Calculated properties

compound & space group & theory & ρλ along the worst axis [×10⁻¹⁶ Ω m²] \\
\hline
La$_{2}$IrSn$_{2}$ & C2/m & DFT-r2SCAN & 43.6 \\